With HSE06, we obtain for a (101)-oriented film of hafnium silicide Hf₃Si₂ (thickness ≈ 8 Å, Ta substituted for the outermost Hf) a calculated band gap of 0.0 eV.

Calculations on a sheet of ZnS2C2O6F6 (R-3) (1 layer) with HSE06+D3 yield a calculated band gap of 8.1 eV.

With HISS, we obtain for the (010) surface of Mg3S2Se (Cc) (6.1 Å film) a calculated band gap of 4.2 eV.

Calculations on the indium mercury telluride In₆HgTe₄ (#2) with HSE06 yield a calculated band gap of 0.0 eV.

With HSE06+D3(BJ), we obtain for ZrTiS2Se2 (Cm) a calculated band gap of 0.7 eV.

Calculations on Ag₃Zn₆Ga₂BO₁₂ (#23) with PBEsol yield a calculated band gap of 0.0 eV.

With HSEsol, we obtain for intermetallic Hf₄MoPd (#123) a calculated band gap of 0.0 eV.

Calculations on the magnesium cadmium zinc sulfide MgCd₂Zn₂S₅ (#44) with HSE06 yield a calculated band gap of 2.7 eV.

With PBEsol+DMFT, we obtain for NiTa2F12 (P-1) a calculated band gap of 5.4 eV.

With optPBE-vdW, we obtain for the (100) intermetallic Mn₂Pd₃Au₆ surface (#12) (8.6 Å slab) a calculated band gap of 0.0 eV.

Calculations on Cd₈SeSTe₆ (#6) with vdW-DF2 (remark: doubtful: the gap is so narrow that the bands may be crossed or inverted) yield a calculated band gap of 0.1 eV.

Calculations on the (0001) surface of MgFe6Ge4 (R-3m) (6.5 Å film) with PBEsol+DMFT yield a calculated band gap of 0.0 eV.

Calculations on intermetallic PtAg₃ (#139) with HSE06 yield a calculated band gap of 0.0 eV.

Calculations on a (11-20) slab of gold copper fluoride AuCuF₆ (#148) (10.6 Å slab) with N12 yield a calculated band gap of 0.2 eV.

With r²SCAN, we obtain for a (110)-oriented film of intermetallic Hf₂ZnIn (thickness ≈ 8 Å, Ga substituted for the outermost In) a calculated band gap of 0.0 eV.

Calculations on the (100) CdHgSSe surface (#31) (10.6 Å slab) with HISS yield a calculated band gap of 2.2 eV.